{"formula": "low-density amorphous InGaZnO4 (5.24 g/cm³)", "case": "O atom (neighbours Ga at 1.82 Å (which has 4 O), In at 2.10 Å (4 O), In at 2.12 Å (5 O); 3.36 Å from the defect) at an O vacancy holding one H (charge 0; as H on metal; the missing O was bonded to 1 In and 2 Zn; nearest metals Zn at 1.8 Å, In at 1.9 Å, Zn at 2.1 Å, Zn at 2.5 Å and Zn at 3.2 Å)", "xc": "LAK on r2SCAN geometries", "remark": "a learned potential made the glass; this form is never the stable one in HSE06", "integrated s spin density within the atom's PAW sphere [electrons]": 0.006, "p component of the local spin magnetization in the PAW sphere [electrons]": 0.057}